DFT results

Crystal, Space group, Functional, Remark, Volume [Å³ per atom]
Ge₃Sn₈C, P3m1, GFN1-xTB (tight binding), doubtful: it relaxed to a cell whose proportions differ from the given one's by over 8%, 27.2